| crystal | space group | theory | bulk elastic modulus [GPa] |
|---|---|---|---|
| NaTlO$_{2}$ | R-3m, rhombohedral | DFT (r2SCAN) | 88 |
| Nb$_{12}$AlGe$_{2}$Te | Fm-3, cubic | DFT-PBEsol | 183 |
| Li$_{2}$GeF$_{6}$ | P321, trigonal | DFT (r2SCAN) | 50 |
| LiBa$_{2}$AuO$_{4}$ | P4/mmm, tetragonal | DFT (r2SCAN) | 87 |
| CaAlSi$_{3}$ | P3m1, trigonal | DFT (r2SCAN) | 63 |
| KBaSb | P6$_{3}$/mmc, hexagonal | r²SCAN+rVV10 | 26 |
| ThRu$_{3}$C | Pm-3m, cubic | DFT (r2SCAN) | 236 |
| LiSi | I4$_{1}$/a, tetragonal | DFT (r2SCAN) | 56 |